formula; space group; case; method; result
orthorhombic Nb3Ga; No. 63; -; GGA-PBEsol; "ρ 8.63 g/cc; ΔE vs. competing phases 24 meV per atom; DOS at the Fermi level 0.51 per eV per atom"
rhombohedral Zr8Tc; No. 148; spin-orbit: if heavy; r²SCAN; "r2SCAN logarithmically averaged phonon energy ħω_log, with the spin-orbit coupling correction if any 6.4 meV; clean-limit London penetration depth (r2SCAN, with any spin-orbit correction) 101 nm; ξ_0 (clean limit) 10 nm; r2SCAN Fermi-surface spread of the superconducting gap Δ_k, including any spin-orbit correction 21 %; electron–phonon coupling constant times mean square phonon energy (r2SCAN, including any spin–orbit correction) 209 meV²"
Sr11GaBi6Sb3; Iba2; -; r2SCAN+rVV10; calculated band-gap energy 0.9 eV
CaGd2ThAs4; P2/m; (10-1) surface; r2SCAN+rVV10; surface energy σ 0.9 J/m2
hexagonal BAs (boron arsenide); No. 186; carriers: holes; PBEsol, with HSE06's band energies; "full-matrix-element hole mobility along the axis where it is largest 4400 cm²/Vs; hole mobility perpendicular to the c axis in a tetragonal, trigonal or hexagonal crystal 4400 cm²/Vs; mobility of holes in the c direction for tetragonal, trigonal or hexagonal symmetry 2300 cm²/Vs; μ(m*_DOS/m_0)^(3/2) for holes 830 cm²/Vs; momentum relaxation time τ_m for holes 860 fs; magnitude of the Seebeck coefficient at a hole concentration of 10¹⁸ cm⁻³ in that model 310 μV K⁻¹"
tetragonal Ba4InSb3O12; No. 123; -; perturbation theory for the dielectric response (r2SCAN); electronic dielectric constant used for the polaron calculation 5.52
Ti3B2C2; R-3m; -; phonons alone in r2SCAN, at 300 K; electronic mean free path ℓ at T = 300 K calculated with r²SCAN 26.9 nm
AlSiCN; R3m; temperature: 300, grain: 20; r²SCAN; "max. principal κ_L (300 K, BTE, r2SCAN) 275.57 W/m·K; directionally averaged lattice thermal conductivity κ_l at 300 K for a monoisotopic composition (Peierls–Boltzmann equation, r2SCAN) 269.07 W/m·K; relative weight of four-phonon processes in the scattering of heat-conducting phonons at 300 K (r2SCAN Boltzmann transport) 1.5 %; κ-weighted median phonon MFP (r2SCAN, BTE, 300 K) 236.6 nm; a-axis lattice thermal conductivity at 300 K (r2SCAN, phonon BTE) 275.57 W/m·K; lattice contribution to the thermal conductivity along b at 300 K (Boltzmann transport, r2SCAN meta-GGA) 275.57 W/m·K"
cubic Mg3GeN; No. 221; -; r²SCAN; "principal plasma energy ratio ħω_p,mid/ħω_p,max 1; integrated solar absorptance A_sol of an optically flat surface 49 %; luminous transmittance in daylight (10 nm film) 77 %; plasmonic quality factor −ε_1/ε_2 at 800 nm 1.52; reflectivity R(λ = 800 nm) 70 %; polarised reflectance contrast ΔR at 800 nm 0 points"
K2Te2; Pbam; -; HSE; "calculated direct gap E_g^dir 1.01 eV; calculated band gap in the presence of spin-orbit coupling 0.92 eV"
rhombohedral ScTiNbB6; No. 160; -; r²SCAN; cell volume per atom 9 Å³ per atom
tetragonal NaLaO2 (sodium lanthanum oxide); No. 141; -; r2SCAN+rVV10; magnetic moment per atom 0.0 Bohr magnetons per atom